DFT results

| crystal | symmetry | method | formation energy from the elements [eV atom⁻¹] |
|---|---|---|---|
| ZnHfMoO6 | #2 | r2SCAN meta-GGA | -2.56 |